Relaxed structures from a DFT study of these cases:
- an O vacancy with added NH near the interface of Al2O3 on Si(001)
- an O vacancy near the interface of Al2O3 on Si(001)

They can include metastable forms and reference structures, such as a clean host or a free molecule. Learned potentials proposed many of the starting structures, and made any amorphous part.

A periodic cell (Al54H5NO92Si104, charge -1, net moment 1 μB), relaxed in r2SCAN:
256
Lattice="10.8885 0 0 0 10.8885 0 0.0498 0.3116 31.9149" pbc="T T T"
O 1.453 4.251 0.024
O 4.038 7.092 0.106
Si 0.239 5.302 0.533
Si 5.108 5.921 0.544
Si 6.003 10.436 0.503
Si 8.366 2.582 0.563
Si 10.696 0.441 0.7
Si 2.562 3.199 0.707
Si 3.047 8.253 0.722
Si 7.735 8.77 0.65
Si 1.385 6.966 1.818
Si 6.805 6.977 1.85
Si 6.867 1.34 1.854
Si 9.567 4.171 1.882
Si 9.493 9.701 1.898
Si 1.431 1.558 1.969
Si 4.105 4.348 1.996
Si 4.311 9.682 2.008
Si 2.845 0.163 3.242
Si 5.516 2.845 3.164
Si 8.208 5.597 3.171
Si 0.037 8.319 3.185
Si 0.007 2.864 3.333
Si 2.71 5.668 3.325
Si 8.209 0.143 3.364
Si 5.543 8.274 3.384
Si 4.158 1.544 4.612
Si 6.86 4.224 4.556
Si 9.561 6.963 4.574
Si 1.421 9.682 4.563
Si 9.569 1.509 4.699
Si 1.384 4.255 4.657
Si 4.109 6.968 4.691
Si 6.883 9.647 4.721
Si 0.078 0.135 5.974
Si 5.492 0.167 5.997
Si 2.775 2.882 5.974
Si 8.197 2.9 5.99
Si 0.023 5.623 5.982
Si 5.498 5.569 5.958
Si 2.752 8.349 5.992
Si 8.252 8.288 6.022
Si 1.421 1.509 7.344
Si 4.139 4.233 7.333
Si 6.854 6.929 7.348
Si 1.402 6.976 7.349
Si 9.614 9.675 7.349
Si 6.854 1.527 7.361
Si 9.564 4.255 7.353
Si 4.116 9.696 7.357
Si 2.763 0.156 8.72
Si 8.242 0.155 8.688
Si 0.042 2.871 8.689
Si 5.484 2.887 8.699
Si 2.784 5.602 8.678
Si 8.215 5.599 8.723
Si 0.063 8.333 8.715
Si 5.491 8.315 8.686
Si 1.415 4.24 10.034
Si 6.875 9.675 10.039
Si 4.134 1.522 10.052
Si 9.576 1.515 10.086
Si 6.854 4.23 10.07
Si 4.142 6.948 10.065
Si 9.575 6.993 10.061
Si 1.401 9.685 10.098
Si 5.54 0.185 11.37
Si 2.758 2.865 11.389
Si 8.182 2.859 11.437
Si 0.059 5.623 11.368
Si 5.539 5.616 11.43
Si 2.772 8.303 11.413
Si 8.214 8.329 11.435
Si 0.032 0.15 11.467
Si 4.174 4.193 12.708
Si 9.55 4.297 12.699
Si 4.199 9.685 12.671
Si 1.412 1.527 12.795
Si 1.394 6.948 12.782
Si 6.907 6.962 12.841
Si 6.846 1.49 12.851
Si 9.511 9.704 12.851
Si 10.85 2.934 14.034
Si 2.833 5.547 14.019
Si 2.871 11.011 14.034
Si 10.873 8.288 14.143
Si 5.553 8.422 14.092
Si 5.466 2.874 14.172
Si 8.274 5.573 14.207
Si 8.156 0.155 14.302
Si 1.434 4.204 15.341
Si 4.193 6.979 15.287
Si 1.45 9.678 15.331
Si 4.114 1.467 15.544
Si 9.503 1.694 15.533
Si 6.883 4.175 15.544
Si 9.586 6.96 15.66
Si 6.737 9.691 15.73
Si 0.507 0.646 16.357
Si 2.188 2.317 16.522
Si 5.741 5.884 16.634
Si 2.648 8.118 16.579
Si 0.485 5.804 16.723
Si 7.975 8.115 17.022
Si 5.592 0.461 17.107
Si 7.941 2.68 17.096
O 1.555 7.005 17.154
O 6.882 6.893 17.318
N 6.966 1.354 17.534
H 0.235 0.412 17.823
H 4.937 5.348 17.752
O 3.332 8.799 17.905
O 2.175 2.401 18.216
O 0.395 5.064 18.2
O 8.544 8.733 18.412
O 8.372 3.364 18.501
H 2.042 9.593 18.561
O 5.039 0.316 18.716
Al 1.597 0.938 19.208
Al 1.022 3.644 19.206
O 1.44 9.996 19.242
Al 7.031 0.902 19.349
O 5.443 7.603 19.541
Al 3.762 8.187 19.479
O 2.472 4.684 19.578
O 8.79 0.596 19.683
O 0.329 2.065 19.695
Al 1.135 6.031 19.726
O 5.382 4.686 19.828
O 7.905 5.603 19.872
Al 8.637 9.646 19.928
Al 6.241 6.13 19.994
O 2.22 7.475 20.024
Al 7.659 3.752 20.121
O 10.673 7.184 20.126
O 6.597 2.285 20.335
O 6.875 10.152 20.287
Al 0.812 8.691 20.449
Al 4.433 11.049 20.395
O 2.829 0.958 20.497
Al 3.871 4.403 20.557
O 0.261 4.67 20.573
Al 9.824 1.614 20.654
Al 9.09 6.623 20.71
O 4.268 9.343 20.721
O 10.191 9.622 20.802
Al 6.04 8.682 20.966
O 8.078 8.115 21.096
O 9.075 3.145 21.199
O 4.098 2.993 21.588
O 6.076 6.65 21.746
O 5.202 0.713 21.915
Al 2.785 1.862 22.036
Al 5.836 2.491 22.038
O 3.395 5.476 21.995
O 10.622 0.93 22.053
O 6.912 4.058 22.065
Al 10.414 4.421 22.14
O 1.374 9.212 22.124
O 9.068 5.691 22.245
O 1.51 3.09 22.378
Al 10.617 10.044 22.534
Al 4.638 6.462 22.732
O 6.222 9.131 22.742
O 7.35 1.663 22.918
Al 8.197 8.444 22.898
Al 6.656 10.927 22.891
Al 8.304 3.115 22.99
Al 2.159 4.624 22.967
O 0.708 5.593 23.053
Al 7.215 5.568 23.1
O 9.993 8.296 23.177
O 8.362 10.221 23.234
O 2.173 0.873 23.344
O 3.974 7.955 23.27
Al 2.428 8.77 23.426
Al 0.422 1.809 23.527
O 10.057 3.165 23.469
O 5.272 2.729 23.952
O 5.477 5.569 23.967
Al 10.898 6.979 23.951
O 7.641 7.144 23.96
O 7.935 4.345 24.323
Al 4.985 9.172 24.278
O 10.735 10.821 24.256
O 2.984 4.121 24.417
O 5.733 10.826 24.497
O 1.456 7.84 24.578
Al 4.742 4.205 24.696
O 3.207 9.753 24.736
Al 9.115 10.498 24.839
Al 2.158 0.448 25.104
Al 5.08 1.427 25.085
O 1.047 2.057 25.304
O 10.241 6.154 25.361
Al 8.864 5.053 25.603
O 3.454 1.579 25.714
Al 7.392 7.674 25.654
O 5.703 8.282 25.651
O 8.531 9.056 25.69
Al 2.313 3.173 25.861
O 8.547 0.622 26.186
Al 1.997 8.439 26.205
O 7.713 6.092 26.45
O 1.436 10.223 26.442
O 4.481 4.345 26.477
O 1.843 4.927 26.522
O 5.88 2.031 26.558
O 9.869 4.217 26.819
O 3.465 7.437 26.766
Al 0.279 5.741 26.918
Al 3.377 5.701 27.066
Al 7.352 1.381 27.187
O 0.794 7.52 27.18
Al 5.178 8.109 27.423
Al 8.218 9.757 27.362
O 2.723 2.908 27.747
Al 4.721 2.868 27.676
O 7.252 8.286 27.677
Al 0.408 10.858 27.757
O 9.929 9.721 27.945
Al 9.675 2.977 28.011
O 7.96 2.653 28.19
Al 7.613 6.586 28.178
O 7.045 10.89 28.213
O 10.609 1.513 28.348
O 5.652 6.545 28.27
O 4.682 9.431 28.378
O 9.438 6.88 28.524
Al 10.636 8.133 28.48
O 0.522 5.225 28.681
O 4.427 1.357 28.768
Al 1.905 4.195 28.925
O 3.312 5.283 28.851
O 1.801 10.941 28.937
Al 2.698 1.545 28.956
O 5.596 3.783 28.953
Al 5.449 10.756 29.13
O 7.96 5.225 29.3
Al 4.997 5.405 29.428
Al 7.275 3.641 29.545
Al 9.816 5.41 29.629
O 9.914 3.519 29.691
O 1.641 2.683 29.91
O 0.563 8.596 29.872
Al 10.842 2.072 30.21
Al 1.405 9.945 30.389
O 5.705 10.927 30.842
O 0.397 0.426 31.043
O 5.528 5.553 31.04
O 7.541 3.159 31.159
O 10.306 6.026 31.165
H 8.203 8.709 31.176
H 3.428 2.891 31.537
O 2.637 9.605 31.49
O 9.787 1.986 31.883

A periodic cell (Al54H5NO92Si104, charge -1, net moment 1 μB), relaxed in r2SCAN:
256
Lattice="10.8885 0 0 0 10.8885 0 0.0498 0.3116 31.9149" pbc="T T T"
O 1.448 4.247 0.034
O 4.031 7.093 0.11
Si 0.234 5.299 0.535
Si 5.103 5.922 0.543
Si 6 10.434 0.504
Si 8.364 2.582 0.56
Si 10.693 0.441 0.696
Si 2.559 3.195 0.709
Si 3.041 8.255 0.724
Si 7.732 8.768 0.652
Si 1.379 6.965 1.818
Si 6.863 1.34 1.853
Si 9.562 4.17 1.883
Si 6.799 6.978 1.851
Si 9.489 9.701 1.897
Si 1.426 1.556 1.97
Si 4.101 4.346 1.996
Si 4.308 9.682 2.01
Si 2.839 0.161 3.243
Si 5.512 2.844 3.164
Si 8.202 5.596 3.172
Si 0.032 8.318 3.186
Si 10.89 2.862 3.334
Si 2.704 5.666 3.325
Si 8.204 0.143 3.363
Si 5.539 8.274 3.386
Si 4.152 1.543 4.612
Si 6.855 4.224 4.556
Si 9.555 6.963 4.575
Si 1.416 9.68 4.563
Si 9.562 1.509 4.699
Si 1.379 4.254 4.658
Si 4.102 6.966 4.69
Si 6.878 9.648 4.722
Si 0.071 0.134 5.973
Si 5.485 0.167 6
Si 2.768 2.881 5.975
Si 8.191 2.9 5.991
Si 0.017 5.622 5.983
Si 5.492 5.568 5.958
Si 2.746 8.346 5.992
Si 8.245 8.288 6.024
Si 1.413 1.506 7.343
Si 4.132 4.233 7.332
Si 6.847 6.928 7.347
Si 9.607 9.675 7.35
Si 6.844 1.532 7.363
Si 9.558 4.254 7.354
Si 1.396 6.975 7.351
Si 4.11 9.691 7.357
Si 2.754 0.15 8.716
Si 8.233 0.158 8.683
Si 0.037 2.869 8.689
Si 5.474 2.892 8.704
Si 2.778 5.6 8.678
Si 8.207 5.598 8.72
Si 0.056 8.334 8.716
Si 5.484 8.31 8.689
Si 4.119 1.518 10.047
Si 1.412 4.237 10.032
Si 6.869 9.679 10.033
Si 9.566 1.514 10.085
Si 6.846 4.237 10.074
Si 4.135 6.942 10.07
Si 9.566 6.991 10.056
Si 1.395 9.683 10.1
Si 5.525 0.183 11.359
Si 2.746 2.856 11.389
Si 8.174 2.862 11.435
Si 0.053 5.622 11.357
Si 5.534 5.618 11.444
Si 2.762 8.294 11.414
Si 8.21 8.337 11.424
Si 0.023 0.152 11.463
Si 4.172 4.171 12.707
Si 9.542 4.304 12.691
Si 4.183 9.691 12.665
Si 1.385 1.533 12.8
Si 6.826 1.49 12.838
Si 1.383 6.935 12.78
Si 6.899 6.996 12.841
Si 9.519 9.69 12.847
Si 10.831 2.952 14.046
Si 2.823 5.52 13.998
Si 2.829 10.995 14.019
Si 5.526 8.439 14.103
Si 5.46 2.854 14.188
Si 8.282 5.611 14.179
Si 10.879 8.281 14.152
Si 8.146 0.155 14.268
Si 4.156 6.969 15.254
Si 1.439 4.19 15.355
Si 1.444 9.669 15.352
Si 4.064 1.434 15.535
Si 9.496 1.652 15.518
Si 6.889 4.227 15.495
Si 9.597 6.952 15.671
Si 6.776 9.699 15.727
Si 0.462 0.596 16.4
Si 2.144 2.276 16.549
Si 5.714 5.899 16.614
Si 2.675 8.131 16.604
Si 0.515 5.809 16.738
Si 8.015 2.792 17.023
Si 7.973 8.099 17.024
Si 5.522 0.396 17.09
O 1.57 7.018 17.165
O 6.85 6.906 17.307
N 6.739 1.633 17.569
H 4.923 5.319 17.72
H 0.15 0.307 17.833
O 3.585 8.713 17.797
H 6.101 2.34 17.966
O 2.185 2.357 18.224
O 0.422 5.047 18.195
O 8.516 8.741 18.406
O 8.378 3.402 18.47
O 5.116 0.3 18.751
Al 1.042 3.624 19.223
Al 1.605 0.85 19.254
O 1.504 10.023 19.289
Al 7.002 0.864 19.423
Al 3.728 8.257 19.45
O 8.77 0.597 19.605
O 2.482 4.663 19.595
O 5.434 7.616 19.592
O 0.336 2.045 19.677
Al 1.148 6.045 19.729
O 5.391 4.698 19.812
O 7.917 5.611 19.872
Al 8.643 9.622 19.936
Al 6.25 6.146 20.013
O 2.244 7.464 20.003
Al 7.688 3.77 20.133
O 10.687 7.21 20.096
O 6.597 2.307 20.315
O 6.903 10.148 20.337
Al 0.859 8.776 20.354
Al 4.393 11.057 20.426
O 2.865 1.042 20.515
Al 9.832 1.582 20.624
Al 3.886 4.426 20.571
O 0.255 4.68 20.562
Al 9.125 6.623 20.708
O 4.265 9.362 20.739
O 10.17 9.627 20.81
Al 6.018 8.688 20.983
O 8.086 8.098 21.098
O 9.085 3.118 21.177
O 4.124 3.032 21.627
O 6.102 6.619 21.774
O 5.226 0.725 21.907
O 10.614 0.927 22.049
O 3.404 5.495 22.004
Al 2.79 1.913 22.051
Al 5.849 2.5 22.051
O 6.935 4.054 22.056
Al 10.446 4.417 22.142
O 1.38 9.207 22.118
O 9.089 5.68 22.241
O 1.505 3.125 22.372
Al 10.645 10.031 22.519
Al 4.654 6.461 22.748
O 6.215 9.128 22.75
O 7.362 1.663 22.905
Al 8.209 8.441 22.893
Al 6.663 10.925 22.899
Al 8.323 3.112 22.979
Al 2.173 4.645 22.977
O 0.719 5.602 23.058
Al 7.228 5.569 23.095
O 9.998 8.303 23.189
O 2.173 0.906 23.342
O 3.982 7.949 23.282
O 8.349 10.214 23.255
Al 2.431 8.761 23.413
Al 0.418 1.8 23.523
O 10.065 3.163 23.464
Al 10.904 6.985 23.95
O 5.293 2.727 23.966
O 5.489 5.565 23.983
O 7.656 7.143 23.961
O 7.947 4.342 24.318
Al 4.985 9.173 24.28
O 10.748 10.82 24.251
O 2.994 4.117 24.423
O 5.733 10.827 24.499
O 1.465 7.837 24.58
Al 4.754 4.201 24.706
O 3.204 9.761 24.721
Al 9.131 10.484 24.84
Al 2.154 0.446 25.095
Al 5.08 1.423 25.092
O 1.041 2.055 25.31
O 10.25 6.155 25.361
Al 8.87 5.056 25.597
Al 7.4 7.674 25.649
O 3.453 1.576 25.712
O 5.713 8.288 25.654
O 8.55 9.046 25.705
Al 2.315 3.165 25.86
O 8.556 0.611 26.189
Al 2.002 8.438 26.202
O 1.441 10.22 26.442
O 4.49 4.342 26.486
O 1.85 4.921 26.533
O 7.72 6.094 26.45
O 5.88 2.02 26.567
O 9.873 4.22 26.817
O 3.472 7.437 26.765
Al 0.284 5.741 26.916
Al 3.387 5.701 27.066
Al 7.359 1.374 27.185
O 0.801 7.519 27.184
Al 5.187 8.11 27.424
Al 8.227 9.753 27.368
O 2.729 2.901 27.746
Al 4.725 2.865 27.681
O 7.253 8.287 27.688
Al 0.413 10.86 27.752
Al 9.678 2.978 28.005
O 9.938 9.722 27.958
O 7.965 2.651 28.185
Al 7.617 6.587 28.177
O 7.052 10.889 28.22
O 10.615 1.516 28.345
O 5.656 6.542 28.269
O 4.685 9.429 28.381
O 9.441 6.882 28.53
Al 10.644 8.131 28.485
O 0.523 5.224 28.682
O 4.429 1.355 28.775
Al 1.909 4.193 28.907
O 3.317 5.281 28.851
O 1.801 10.939 28.939
Al 2.7 1.543 28.957
O 5.601 3.779 28.958
Al 5.454 10.755 29.13
O 7.963 5.224 29.3
Al 5.002 5.402 29.427
Al 7.282 3.638 29.54
Al 9.818 5.409 29.626
O 9.912 3.517 29.689
O 1.643 2.686 29.907
O 0.57 8.585 29.882
Al 10.845 2.072 30.202
Al 1.403 9.943 30.387
O 5.705 10.923 30.845
O 0.394 0.426 31.041
O 5.526 5.556 31.042
O 7.539 3.159 31.158
O 10.301 6.021 31.168
H 8.199 8.706 31.178
H 3.424 2.885 31.541
O 2.631 9.613 31.499
O 9.785 1.986 31.885

A periodic cell (Al54H5NO92Si104, charge -2), relaxed in r2SCAN:
256
Lattice="10.8885 0 0 0 10.8885 0 0.0498 0.3116 31.9149" pbc="T T T"
O 1.453 4.253 0.03
O 4.039 7.098 0.108
Si 0.24 5.305 0.542
Si 6.006 10.44 0.513
Si 8.368 2.587 0.569
Si 5.108 5.927 0.553
Si 10.698 0.45 0.71
Si 2.562 3.205 0.721
Si 3.049 8.258 0.731
Si 7.737 8.776 0.664
Si 1.386 6.97 1.826
Si 6.871 1.345 1.862
Si 9.567 4.176 1.89
Si 6.803 6.983 1.86
Si 9.497 9.71 1.908
Si 1.43 1.565 1.981
Si 4.106 4.355 2.007
Si 4.314 9.687 2.017
Si 2.847 0.169 3.248
Si 5.516 2.849 3.169
Si 8.208 5.605 3.177
Si 0.04 8.323 3.192
Si 10.893 2.869 3.342
Si 2.71 5.675 3.333
Si 8.213 0.151 3.372
Si 5.544 8.279 3.394
Si 4.159 1.548 4.621
Si 6.861 4.23 4.561
Si 9.561 6.969 4.583
Si 1.423 9.687 4.569
Si 9.568 1.517 4.712
Si 1.383 4.262 4.666
Si 4.107 6.973 4.701
Si 6.885 9.655 4.731
Si 0.079 0.141 5.975
Si 5.489 0.176 6.003
Si 2.777 2.885 5.976
Si 8.196 2.907 5.995
Si 0.021 5.633 5.988
Si 5.498 5.574 5.959
Si 8.254 8.292 6.026
Si 2.751 8.354 5.997
Si 1.421 1.512 7.347
Si 4.139 4.238 7.334
Si 6.855 6.933 7.349
Si 6.85 1.538 7.367
Si 9.565 4.262 7.358
Si 1.402 6.983 7.356
Si 4.117 9.699 7.362
Si 9.616 9.681 7.351
Si 2.762 0.158 8.716
Si 8.242 0.166 8.68
Si 0.044 2.874 8.687
Si 5.479 2.896 8.704
Si 2.786 5.606 8.675
Si 8.214 5.607 8.719
Si 0.062 8.34 8.716
Si 5.491 8.314 8.686
Si 1.42 4.243 10.032
Si 6.878 9.684 10.031
Si 4.125 1.525 10.05
Si 9.575 1.521 10.085
Si 6.852 4.244 10.072
Si 4.142 6.947 10.068
Si 9.572 7.001 10.058
Si 1.402 9.691 10.101
Si 5.535 0.189 11.353
Si 2.751 2.861 11.387
Si 8.18 2.868 11.428
Si 0.062 5.63 11.351
Si 5.542 5.626 11.439
Si 2.769 8.298 11.407
Si 8.216 8.345 11.421
Si 0.033 0.163 11.461
Si 4.18 4.177 12.702
Si 9.548 4.312 12.683
Si 4.193 9.692 12.658
Si 1.394 1.541 12.805
Si 6.834 1.497 12.833
Si 1.391 6.943 12.777
Si 6.908 7.001 12.839
Si 9.527 9.7 12.843
Si 10.838 2.962 14.032
Si 2.83 5.527 13.986
Si 2.843 10.999 14.004
Si 10.888 8.289 14.141
Si 5.534 8.443 14.093
Si 5.469 2.859 14.179
Si 8.292 5.62 14.168
Si 8.154 0.167 14.26
Si 4.165 6.974 15.247
Si 1.447 4.198 15.342
Si 1.46 9.673 15.342
Si 4.071 1.44 15.523
Si 9.505 1.666 15.509
Si 6.901 4.234 15.484
Si 9.605 6.962 15.662
Si 6.784 9.706 15.716
Si 0.477 0.605 16.378
Si 2.149 2.285 16.523
Si 5.726 5.906 16.601
Si 2.683 8.134 16.592
Si 0.525 5.821 16.719
Si 8.025 2.801 17.007
Si 7.977 8.105 17.013
Si 5.534 0.404 17.067
O 1.581 7.023 17.174
O 6.854 6.913 17.316
N 6.747 1.644 17.559
H 4.941 5.325 17.711
H 0.163 0.315 17.815
O 3.586 8.723 17.792
H 6.104 2.353 17.943
O 2.184 2.373 18.207
O 0.422 5.061 18.184
O 8.513 8.746 18.402
O 8.384 3.405 18.463
O 5.135 0.307 18.744
Al 1.605 0.859 19.22
Al 1.046 3.631 19.196
O 1.505 10.03 19.293
Al 7 0.872 19.404
Al 3.722 8.268 19.442
O 8.77 0.603 19.596
O 2.482 4.672 19.587
O 5.428 7.623 19.596
O 0.34 2.054 19.669
Al 1.146 6.054 19.706
O 5.392 4.702 19.811
O 7.918 5.613 19.867
Al 8.644 9.63 19.926
Al 6.251 6.152 19.998
O 2.243 7.471 20.005
Al 7.693 3.772 20.116
O 10.686 7.217 20.089
O 6.6 2.312 20.31
Al 0.858 8.781 20.348
O 6.908 10.161 20.346
Al 4.394 11.07 20.408
O 2.865 1.054 20.494
O 0.256 4.688 20.55
Al 9.836 1.589 20.609
Al 3.885 4.432 20.561
Al 9.126 6.628 20.697
O 4.263 9.376 20.731
O 10.168 9.632 20.809
Al 6.015 8.701 20.972
O 8.085 8.101 21.093
O 9.087 3.124 21.17
O 4.121 3.039 21.623
O 6.107 6.615 21.77
O 5.221 0.734 21.899
O 10.61 0.934 22.043
Al 2.787 1.915 22.033
Al 5.849 2.506 22.04
O 3.406 5.5 21.999
O 6.935 4.057 22.055
Al 10.446 4.42 22.127
O 1.378 9.213 22.117
O 9.09 5.687 22.234
O 1.503 3.129 22.366
Al 10.645 10.038 22.512
Al 4.657 6.464 22.739
O 6.209 9.131 22.744
O 7.362 1.666 22.9
Al 8.21 8.443 22.884
Al 6.66 10.929 22.884
Al 8.322 3.117 22.97
Al 2.174 4.648 22.967
O 0.72 5.604 23.054
Al 7.228 5.574 23.085
O 9.998 8.308 23.189
O 2.172 0.912 23.334
O 3.982 7.951 23.279
O 8.345 10.216 23.251
Al 2.43 8.763 23.407
Al 0.418 1.809 23.514
O 10.065 3.17 23.457
Al 10.904 6.987 23.944
O 5.296 2.734 23.965
O 5.488 5.572 23.981
O 7.655 7.148 23.957
O 10.745 10.828 24.246
O 7.948 4.348 24.313
Al 4.986 9.178 24.273
O 2.994 4.12 24.415
O 5.731 10.832 24.491
O 1.465 7.84 24.577
Al 4.752 4.207 24.7
O 3.202 9.765 24.715
Al 9.127 10.489 24.834
Al 2.152 0.454 25.088
Al 5.081 1.429 25.088
O 1.043 2.063 25.302
O 10.251 6.158 25.358
Al 8.872 5.059 25.593
Al 7.401 7.679 25.644
O 5.713 8.294 25.65
O 3.452 1.581 25.709
O 8.55 9.051 25.701
Al 2.316 3.173 25.857
O 8.55 0.615 26.183
Al 2.001 8.443 26.198
O 7.722 6.099 26.447
O 1.441 10.227 26.439
O 4.488 4.347 26.482
O 1.852 4.931 26.521
O 5.879 2.024 26.566
O 9.874 4.222 26.814
O 3.472 7.443 26.765
Al 0.286 5.744 26.912
Al 3.386 5.706 27.066
Al 7.359 1.381 27.186
O 0.8 7.524 27.179
Al 5.19 8.116 27.423
Al 8.227 9.759 27.365
O 2.729 2.91 27.747
Al 4.726 2.871 27.682
O 7.254 8.291 27.685
Al 0.417 10.863 27.758
Al 9.682 2.982 28.008
O 9.937 9.726 27.951
O 7.967 2.658 28.185
Al 7.62 6.591 28.175
O 7.054 10.895 28.219
O 10.615 1.518 28.347
O 5.656 6.547 28.268
O 4.691 9.438 28.377
O 9.444 6.887 28.527
Al 10.644 8.137 28.48
O 0.528 5.229 28.677
O 4.431 1.361 28.775
Al 1.91 4.199 28.925
O 3.318 5.286 28.851
O 1.806 10.945 28.94
Al 2.701 1.55 28.961
O 5.604 3.787 28.956
Al 5.457 10.761 29.137
O 7.966 5.229 29.297
Al 5.004 5.41 29.433
Al 7.284 3.644 29.545
Al 9.822 5.415 29.63
O 9.918 3.525 29.687
O 1.643 2.689 29.909
O 0.574 8.6 29.871
Al 10.843 2.078 30.217
Al 1.407 9.951 30.396
O 5.711 10.929 30.848
O 0.401 0.433 31.047
O 5.53 5.563 31.044
O 7.548 3.165 31.158
O 10.313 6.028 31.166
H 8.203 8.716 31.188
H 3.424 2.894 31.547
O 2.641 9.609 31.494
O 9.79 1.993 31.88
